{"compound": "BaYZn₂Ge₂", "space_group": "P6₃/mmc, no. 194", "method": "HSE", "density of states within about 0.4 eV of the Fermi level [states/eV per atom]": 0.447}
{"compound": "Ca₄MgTe₅", "space_group": "R3̄m, no. 166", "system": "neutral V_Ca (site 2 of 2), 30 atoms per supercell, pure elements as reference", "method": "GGA-PBEsol", "formation energy [eV]": 5.15}
{"compound": "(101̄1)-oriented La₄InGa₂ surface", "space_group": "R3̄m, no. 166", "system": "13.4 Å thick film", "method": "LDA", "density of states within about 0.2 eV of the Fermi level [states/eV per atom]": 0.873}
{"compound": "(112̄0)-oriented BeZn₃S₂Se₂ surface", "space_group": "R3m, no. 160", "system": "5.7 Å thick film", "method": "HSE", "calculated band gap [eV]": 3.26}